DFT results

bond cleavage in HCOOH* yielding CHOH* and O* on the (10-15) facet of Ru after preadsorption of 1.8 C5H4Et per nm², surface cell area 1.69 nm² by rev-vdW-DF2 (remark: not checked against measurements; an adsorbed state may be short-lived) => ΔE_rxn (species adsorbed separately) -0.84 eV
diffusion of the pair of substitutional P and a vacancy on Ti sites along the (113) twin boundary in C54 TiSi2, a < b < c by r²SCAN (remark: not checked against measurements; the defect's lowest form includes an antisite, and might come apart) => point-defect segregation energy from bulk TiSi2 (negative if exothermic) -4.57 eV
the reaction SiH2I2* → SiHI2* + H* on Si-terminated Mo3Si(110) precovered with 5.9 I per nm², 1.35 nm² cell by r2SCAN+rVV10//rev-vdW-DF2 (remark: the same calculation in rev-vdW-DF2 missed its lab check on clean surfaces' barriers; the layer rearranges into a higher form than its reference, and a lower one may exist; any barrier to entering the layer is left out) => apparent activation barrier, referenced to the gas-phase reactant 0.71 eV
gas-phase transfer of the ethyl ligand from CpRu(CO)2Et to TiCl4, yielding CpRu(CO)2Cl and Ti(C2H5)Cl3 by transition-state theory with Eckart tunneling on PBE0-D3(BJ)//ωB97X-D3(BJ) (remark: not checked against measurements) => log10 of the high-pressure-limit rate constant (cm³ molecule⁻¹ s⁻¹) at 100 °C -33.8, log10 of the high-pressure-limit rate constant (cm³ molecule⁻¹ s⁻¹) at 200 °C -29.9, log10 of the high-pressure-limit rate constant (cm³ molecule⁻¹ s⁻¹) at 300 °C -27.3, log10 of the high-pressure-limit rate constant (cm³ molecule⁻¹ s⁻¹) at 400 °C -25.5
the reactant complex of the gas-phase abstraction Pt(MeCp)(CH3)3 + O → Pt(cyclo[C(CH2)CHCHCHCH])(CH3)3 + OH, triplet by PW6B95-D3(BJ)//ωB97X-D3(BJ) (remark: not checked against measurements) => H_rel (298 K, separated reactants as zero) -49.1 kJ mol⁻¹
cubic molybdenum (space group Im-3m, No. 229), Mn_Mo-O_i pair, 108-site supercell, pair separation 3.90 Å, 1 common host neighbor, O coordinated by 6 Mo by r²SCAN => V_rel(pair) − ΣV_rel(isolated defects) -0.2 Å³, largest displacement among the host lattice atoms 0.38 Å, net Bader charge of manganese 0.24 e, d_min(Mn-Mo) 2.63 Å, offset Δr(Mn) from the lattice site 0.07 Å, net Bader charge of oxygen -1.27 e
cubic zirconium nitride (space group Fm-3m, No. 225), uniaxial deformation normal to the (111) planes, Poisson effect suppressed by RPBE (remark: past the first instability in r2SCAN) => true axial stress σt under 18% tensile strain 49.8 GPa, true axial stress σt under 21% tensile strain 55.1 GPa, true axial stress σt under 24% tensile strain 59.8 GPa, true axial stress σt under 27% tensile strain 63.8 GPa, true axial stress σt under 30% tensile strain 67.3 GPa, true axial stress σt under 33% tensile strain 70.2 GPa
gallium nitride, P(N)-N(i), charge 0, spin 1/2, about Cs symmetry, nucleus: Ga with 3 N at 1.92 to 1.93 Å and 1 P at 2.17 Å, 2.17 Å from the atom with the most spin by HSE => ⁶⁹Ga nuclear quadrupole coupling eQV_zz/h 10.0 MHz, η_EFG 0.41, N↑ − N↓ in the atom's Voronoi cell -0.002 electrons, l = 0 projected spin population in the atom's PAW sphere -0.004 electrons, atomic p spin population ρp (PAW sphere) -0.011 electrons, d-orbital spin population in the atom's PAW sphere 0.004 electrons